| Compound | Space group | Method | Remark | Result |
|---|---|---|---|---|
| AuPd5Ba8 | I-4, #82 | r²SCAN | metallic, and in good metals electrons carry most of the heat | ratio of bulk modulus to shear modulus 2.46; longitudinal acoustic velocity 2.53 km/s; sound velocity vT (shear mode) 1.30 km/s; mean sound speed 1.46 km/s; Debye temperature TD 133 K; glass limit of κ_lat 0.27 W m-1 K-1 |
| RhZr3Sc3Te2 | P-62m, #189 | r²SCAN | - | Fermi-level density of states 0.83 per eV per atom |
| Ta14NbV | Cmmm | r²SCAN | - | Fermi-level density of states 1.16 per eV per atom |
| Am2AlH7 | C2/c | r²SCAN | - | magnetisation μ0M 1.52 T |
| Cr2ScBiO6 | R3, #146 | r2SCAN+U | - | single-crystal elastic constant C15 1.7 GPa |
| In3BF6 | Cmcm, #63 | HSE06 | - | calculated Eg (direct) 3.04 eV; calculated energy gap including spin-orbit interaction 2.55 eV |
| CuB2O4 (copper metaborate) | I-42d, #122 | r²SCAN | - | magnetisation μ0M 0.13 T |
| PuAc2N4 | I4/mmm, #139 | r²SCAN | - | perceptual lightness L* 59; a* (CIELAB colour) -3; CIELAB b* (+ yellow, − blue) -5; CIE 1976 a,b chroma 6 |